Simulation summary

Task: estimate the r²SCAN result for vacancy-mediated migration of K in Ag (elemental silver) (space group Fm$\bar{3}$m) (on Ag's site, paired with a vacancy of Ag) (remark: this method missed its lab check on differences between solutes).
Answer: Q with thermal equilibrium vacancies 1.05 eV and activation energy of diffusion at a fixed vacancy concentration 0.21 eV